Calculated properties

We ran HSE06 on an O vacancy plus added SH near the interface between amorphous Al2O3 and the amorphous InGaZnO4 beneath it (0.2 Å into the a-InGaZnO4 from interface 1) (remark: one site in one model; shallow levels aren't counted; the passivant doesn't stay bonded at the defect; a more oxidized form may be more stable) and found that its equilibrium trap charge state with E_F at E_v of a-InGaZnO4 is 5 e.